First-principles data

In8SbAs7 (F-43m) / HSE06 with spin-orbit coupling / offset of the smallest direct gap above the band gap from the HSE06 hybrid functional with spin-orbit interaction: 0.00 eV
triclinic ZrTi2O6 (P1, No. 1) / HSE06 with spin-orbit coupling / offset of the smallest direct gap above the band gap from the HSE06 hybrid functional with spin-orbit interaction: 0.01 eV